Calculated properties

crystal; system; functional; remark; Ti–O distance for the scissile bond (attacked to departing atom) [Å]; distance between the attacked Ti and the N of the molecule [Å]; distance between the attacking molecule's nitrogen and the transferring hydrogen [Å]; r(leaving O···transferred H) [Å]
amorphous TiSi2O6; reaction Ti-O + NH3 → Ti-NH2 + H-O of one molecule with one Ti-O bond, at one 1.79 Å bond picked as typical, with the attacked Ti bonded to 5 O, and the leaving O to 2 Ti at an angle of 120° to the bond, with the molecule beside it, before it reacts; r²SCAN+rVV10; "a learned potential made the glass; other bonds change too"; 1.84; 2.25; 1.02; 2.42